compound & space group & system & functional & remark & result & expt. \\
\hline
VTa2B6 & P6/mmm & - & r²SCAN & the magnetic order is undecided & largest atomic magnetic moment 1.11 Bohr magnetons; Js 0.18 T; unsigned degree of spin polarisation at EF 21 %; energy of the lowest non-ferromagnetic order relative to the ferromagnetic state 3 meV per magnetic atom & - \\
ballistically displaced Hg in GaP subjected to +1.5% strain & - & - & VASP (LDA) & - & threshold displacement energy (TDE) 9.54 eV; barrier to recombination 0.0370 eV; ΔV_rel of the defect pair -1.28 Å3 & - \\
OsNpB4 & Cmmm & - & r²SCAN & - & largest atomic magnetic moment 2.97 Bohr magnetons; Js 0.00 T; unsigned degree of spin polarisation at EF 0.0 %; energy of the lowest non-ferromagnetic order relative to the ferromagnetic state -23 meV per magnetic atom & - \\
CuCaAs(10-11) surface & P63/mmc & - & r²SCAN & may be polar & γ_surf 1.18 J m⁻² & - \\
CuTlNa2O2 & I4/mmm & - & r2SCAN+rVV10 & - & calculated density 6.06 g/cm^3; energy relative to the most stable decomposition products 35 meV per atom; cohesive energy of the solid 3.47 eV/atom & - \\
Ga5Hg2Cu5Cl24 & P2 & start: r²SCAN & GW (G0W0@r2SCAN) & - & calculated E_gap 1.33 eV & - \\
ThOI2 & R3m & - & optB86b-vdW & - & net magnetization 0.00 μB/atom & - \\
CsSnCl3 & R3c & - & r2SCAN+rVV10 & - & calculated density 3.54 g/cm^3; cohesive energy of the solid 3.35 eV/atom & CsSnCl3 (monoclinic, P21/c): density = 3.46 g/cm³ (single crystal, X-ray density) \\
K2BiF5 & Cmcm & - & DD-r2SCANH with spin-orbit coupling & - & calculated E_gap 8.24 eV & - \\
AlCa3P3 & Cmce & - & HSE06 & - & calculated E_gap 1.88 eV & - \\
PdSrH(0 1 0) surface & Cmcm & - & r²SCAN & - & vacuum work function 2.16 eV & - \\
WSe2 grown at 1100 °C (anion share 0.75) with Ta at a doping level of 10^19.3 cm⁻³ & - & - & our DFT code (r2SCAN) & an upper limit & log10 of the compensating charge density in cm⁻³ 12 & - \\
CaYCuI6 & P312 & - & r2SCAN+rVV10 & - & calculated density 4.79 g/cm^3; energy relative to the most stable decomposition products 67 meV per atom; cohesive energy of the solid 3.47 eV/atom & - \\
TiTeSe & P3m1 & - & r2SCAN+D4 & - & calculated density 5.50 g/cm^3; energy relative to the most stable decomposition products 7 meV per atom; electronic density of states at the Fermi level N(EF) 0.37 per eV per atom & TiTeSe (CdI2 type, P-3m1): density = 5.79 g/cm³ (X-ray diffraction) \\
MoS2 grown at 1100 °C (anion share 0.8) with Ta at a doping level of 10^20.7 cm⁻³ & - & - & VASP (PBEsol) & in holes, at the solubility limit & log10 of the maximum achievable doping in cm⁻³ 21.03 & - \\
sodium orthoborate & P21/c & - & r2SCAN+rVV10 & - & formation energy from the elements -2.15 eV/atom & - \\
Ga2Zn2S5 & P-4 & - & r2SCAN+rVV10 & - & V/N 20.5 Å³/atom & - \\
silicon-doped AlSb (10^19.7 cm⁻³) codoped with tellurium (10^19.5 cm⁻³) and grown at T = 900 °C with anion share 0 & - & - & VASP (PBEsol) & - & log₁₀ of the valence-band hole concentration in cm⁻³ 19.26; decimal logarithm of the solubility in atoms per cubic centimetre 20.02; supersaturation Δμ -0.180 eV & - \\
L1_2-ordered Pd3Au with Au richness of 1 & - & - & our DFT code (PBE, five facets) & - & A_{100}/A_total 18.5 %; surface share of the most exposed facets 81.5 %; work-function spread across facets 10 meV; avg. surface stress 0.417 N/m & - \\
niobium arsenide & I41md & - & r²SCAN & - & net magnetization 0.00 μB/atom & - \\
TlPb2Cl7 & C2/m & (40-1) surface & r2SCAN+rVV10 & may be polar & γ_surf 0.24 J m⁻² & - \\
BAs, doped with 10^17.15 cm⁻³ C, grown at 900 °C with anion share 0 and 10^−1 bar of hydrogen, annealed at 700 °C & - & - & VASP (PBEsol) & - & log₁₀ of the valence-band hole concentration in cm⁻³ 17.10; acceptor transition level relative to the VBM 0.0424 eV; log10 of the compensating charge density in cm⁻³ 12.79; supersaturation Δμ 0.125 eV & - \\
PbCaCl4 & C2/m & - & vdW-DF-cx & - & net magnetization 0.00 μB/atom & - \\
h⁺ in SnO2 (rutile) at 0% and +2.5% strain & - & - & our DFT code (PBEsol with a tuned U) & - & self-localization energy 0.186 eV; activation barrier for site-to-site hopping 0.392 eV; optical ionization energy 1.54 eV & - \\